DFT results

formula; case; functional; remark; ¹⁷O quadrupolar coupling constant C_Q [MHz]
amorphous Ga-Zn oxide (Ga:Zn = 1:1); "O atom (bonded to 2 Ga and 1 Zn; 3.69 Å from the defect) at an O vacancy (charge +2; the missing O was bonded to 2 Ga and 1 Zn; nearest metals Ga at 2.0 Å, Ga at 2.1 Å, Zn at 2.5 Å, Ga at 3.3 Å and Ga at 3.4 Å)"; HSE06 on r2SCAN geometries; "such values missed their lab check; a learned potential made the glass"; 5.08